| formula | method | remark | reaction energy without zero-point or thermal corrections [eV] | ΔrG at 200 °C, pi = 1 bar for every gas [eV] | ΔrG at 300 °C, pi = 1 bar for every gas [eV] | ΔrG at 400 °C, pi = 1 bar for every gas [eV] |
|---|---|---|---|---|---|---|
| reaction MoHCp(CO)3(g) + 5 O2(g) → Mo(s) + 5 CO2(g) + 3 CO(g) + 3 H2(g) | r2SCAN+rVV10//rev-vdW-DF2 | this method missed its lab check, putting depositions too far uphill | -16.91 | -20.36 | -20.99 | -21.62 |